First-principles data

r2SCAN predicts that a neutral vacant potassium site (site 1 of 2) in K2CdPbO4 (space group P2/m) (calculated in a cell of 32 atoms) has a mean outward shift of the defect site's first shell of neighbours of 0.075 Å and a largest shift of a host atom of 0.161 Å. r2SCAN gives a neutral arsenic antisite on the copper site in BaCuBiAs (space group P4/nmm) (calculated in a cell of 32 atoms) a mean outward shift of the defect site's first shell of neighbours of 0.103 Å and a largest shift of a host atom of 0.120 Å. r2SCAN gives a neutral vacant sodium site in NaLi2BiBr6 (space group R3) (calculated in a cell of 40 atoms) a mean outward shift of the defect site's first shell of neighbours of -0.047 Å and a largest shift of a host atom of 0.216 Å. r2SCAN gives a neutral calcium antisite on the hafnium site in CaHfCu4Al2 (space group P-6m2) (calculated in a cell of 32 atoms) a mean outward shift of the defect site's first shell of neighbours of 0.068 Å and a largest shift of a host atom of 0.129 Å. r2SCAN gives a neutral vacant titanium site (site 1 of 5) in Ti12AgIn3 (space group P4/mmm) (calculated in a cell of 32 atoms) a mean outward shift of the defect site's first shell of neighbours of -0.032 Å and a largest shift of a host atom of 0.160 Å. r2SCAN predicts that a neutral cobalt antisite on the iron site (site 1 of 6) in Fe14CoNi (space group Cmmm) (calculated in a cell of 32 atoms) has a mean outward shift of the defect site's first shell of neighbours of -0.021 Å and a largest shift of a host atom of 0.022 Å. r2SCAN predicts that a neutral vacant titanium site (site 1 of 2) in Ti2PdSi2 (space group C2/m) (calculated in a cell of 30 atoms) has a mean outward shift of the defect site's first shell of neighbours of -0.088 Å and a largest shift of a host atom of 0.117 Å. r2SCAN gives a neutral Pb-on-Pd antisite in Cs2PbPdCl6 (space group Fm-3m) (40-atom cell) a mean outward shift of the defect site's first shell of neighbours of 0.151 Å and a largest shift of a host atom of 0.776 Å. r2SCAN predicts that a neutral vacant zinc site in RuCu3Zn4 (space group P4/mmm) (calculated in a cell of 32 atoms) has a mean outward shift of the defect site's first shell of neighbours of -0.048 Å and a largest shift of a host atom of 0.153 Å. r2SCAN gives a neutral vacant phosphorus site (site 2 of 3) in InAl5P3As3 (space group P3m1) (calculated in a cell of 36 atoms) a mean outward shift of the defect site's first shell of neighbours of 0.197 Å and a largest shift of a host atom of 0.207 Å. r2SCAN predicts that a neutral vacant gallium site in SrPtGa (space group P-6m2) (calculated in a cell of 24 atoms) has a mean outward shift of the defect site's first shell of neighbours of 0.096 Å and a largest shift of a host atom of 0.096 Å. r2SCAN predicts that a neutral vacant tellurium site in Ti3Te (space group Pm-3n) (calculated in a cell of 32 atoms) has a mean outward shift of the defect site's first shell of neighbours of 0.033 Å and a largest shift of a host atom of 0.067 Å. r2SCAN+D3(BJ) predicts that a neutral vacant selenium site (next to 2 Ir and 1 Ni) in IrNiSe4 (space group C2/m) (calculated in a cell of 36 atoms) has a mean outward shift of the defect site's first shell of neighbours of 0.039 Å and a largest shift of a host atom of 0.098 Å. r2SCAN+D3(BJ) gives a neutral vacant gallium site (site 1 of 4) in Ga4Al4TeSe7 (space group P3m1) (calculated in a cell of 48 atoms) a mean outward shift of the defect site's first shell of neighbours of -0.642 Å and a largest shift of a host atom of 2.288 Å. r2SCAN gives a neutral vacant lithium site in LiLuNiGe (space group F-43m) (calculated in a cell of 32 atoms) a mean outward shift of the defect site's first shell of neighbours of -0.081 Å and a largest shift of a host atom of 0.205 Å. r2SCAN gives a neutral aluminum antisite on the arsenic site in Ga2Al2P3As (space group Cmm2) (calculated in a cell of 32 atoms) a mean outward shift of the defect site's first shell of neighbours of 0.084 Å and a largest shift of a host atom of 0.123 Å.